Computed values

r²SCAN run on Ag at the Σ13 (510) symmetric tilt grain boundary about [001] in fcc Cu, lowest-energy site, one solute atom per 0.98 nm² finished: smallest Ag-Cu spacing around the Ag solute = 2.66 angstrom, atoms-in-molecules (AIM) charge of the Ag solute atom = -0.02 e, Voronoi volume of the Ag solute = 15.4 Å³